First-principles data

compound  system  theory  remark  result
InGaZnO4 in a low-density amorphous state at 5.53 g/cm³  O atom (bonded to 3 In and 1 Ga at 1.83 to 2.48 Å), pristine, quenched model 8  LAK on r²SCAN geometries  such values missed their lab check; a learned potential made the glass  ¹⁷O NMR quadrupolar coupling parameter C_Q -2.53 MHz
In2O3 (amorphous)  O atom (bonded to 4 In; 3.24 Å from the defect) at an O vacancy (charge 0; the missing O was bonded to 4 In; nearest metals In at 1.6 Å, In at 2.1 Å, In at 2.1 Å and In at 2.7 Å)  LAK on r²SCAN geometries  such values missed their lab check; a learned potential made the glass; it may ionize in a larger cell  ¹⁷O NMR quadrupolar coupling parameter C_Q -3.01 MHz
amorphous phase of In-Ga-Zn-O with 2:2:1 cation stoichiometry  O atom (bonded to 2 In, 1 Ga and 1 Zn; 2.45 Å from the defect) at interstitial H (charge -1; as H on metal; nearest metals Ga at 1.8 Å, In at 2.0 Å, In at 2.7 Å, In at 3.0 Å and Ga at 3.0 Å)  HSE06 on r²SCAN geometries  such values missed their lab check; a learned potential made the glass; usually not the lowest form at this charge; the sign means little, as η is near 1  ¹⁷O NMR quadrupolar coupling parameter C_Q -1.69 MHz
amorphous InZnO_x (In/Zn = 1/3)  O atom (bonded to 3 In and 1 Zn at 2.04 to 2.14 Å), pristine, quenched model 1  DFT-r2SCAN  such values missed their lab check; a learned potential made the glass  ¹⁷O NMR quadrupolar coupling parameter C_Q -1.78 MHz; quadrupolar asymmetry parameter ηQ 0.25
amorphous phase of In-Ga-Zn-O with 2:1:1 cation stoichiometry  O atom (bonded to 1 In, 1 Ga and 2 Zn at 1.88 to 2.37 Å), pristine, quenched model 6  LAK on r²SCAN geometries  such values missed their lab check; a learned potential made the glass  ¹⁷O NMR quadrupolar coupling parameter C_Q 2.56 MHz
amorphous Ga-Zn oxide (Ga:Zn = 5:1)  O atom (bonded to 4 Ga at 1.84 to 2.30 Å), defect-free, quenched sample 2  HSE06 on r²SCAN geometries  such values missed their lab check; a learned potential made the glass  ¹⁷O NMR quadrupolar coupling parameter C_Q 2.82 MHz
amorphous phase of In-Ga-Zn-O with 5:1:6 cation stoichiometry  O atom (bonded to 2 In and 1 Zn; 2.63 Å from the defect) at interstitial H (charge +1; as a hydroxyl; nearest metals In at 2.6 Å, In at 2.6 Å, In at 2.7 Å, In at 2.8 Å and Zn at 3.5 Å)  HSE06 on r²SCAN geometries  such values missed their lab check; a learned potential made the glass; includes a lasting rearrangement of the glass; the sign means little, as η is near 1  ¹⁷O NMR quadrupolar coupling parameter C_Q -5.43 MHz
amorphous In-Ga-Zn oxide (In:Ga:Zn = 1:3:6)  O atom (bonded to 1 Ga and 3 Zn at 1.93 to 2.09 Å), defect-free, quenched sample 1  HSE06 on r²SCAN geometries  such values missed their lab check; a learned potential made the glass; the sign means little, as η is near 1  ¹⁷O NMR quadrupolar coupling parameter C_Q -1.24 MHz
amorphous In-Ga-Zn oxide (In:Ga:Zn = 1:1:2)  O atom (bonded to 2 In and 2 Zn at 1.93 to 2.22 Å), defect-free, quenched sample 2  LAK on r²SCAN geometries  such values missed their lab check; a learned potential made the glass  ¹⁷O NMR quadrupolar coupling parameter C_Q -1.41 MHz
Ga2O3 (amorphous)  O atom (bonded to 3 Ga at 1.85 to 2.25 Å), pristine, quenched model 1  r²SCAN with semicore states  such values missed their lab check; a learned potential made the glass  ¹⁷O NMR quadrupolar coupling parameter C_Q 5.03 MHz
amorphous In-Ga-Zn oxide (In:Ga:Zn = 10:1:1)  O atom (bonded to 4 In; 3.53 Å from the defect) at interstitial H (charge +1; as a hydroxyl; nearest metals In at 2.5 Å, In at 2.6 Å, In at 2.6 Å, In at 2.9 Å and In at 3.1 Å)  DFT-r2SCAN  such values missed their lab check; a learned potential made the glass  ¹⁷O NMR quadrupolar coupling parameter C_Q 2.67 MHz; quadrupolar asymmetry parameter ηQ 0.41
amorphous phase of In-Ga-Zn-O with 1:2:1 cation stoichiometry  O atom (bonded to 3 Ga; 3.09 Å from the defect) at an O vacancy holding one H (charge +1; as H on metal; the missing O was bonded to 1 In, 2 Ga and 1 Zn; nearest metals Ga at 1.8 Å, In at 2.0 Å, Ga at 2.5 Å, Zn at 2.6 Å and Ga at 3.7 Å)  LAK on r²SCAN geometries  such values missed their lab check; a learned potential made the glass  ¹⁷O NMR quadrupolar coupling parameter C_Q 5.02 MHz